DFT results

Al1 N2 W1 (P3m1), point defect W_{Al}^× (site 1 of 2), 32-atom simulation cell
functional: r²SCAN+SOC
density of states within about 0.4 eV of the Fermi level: 0.219 states/eV per atom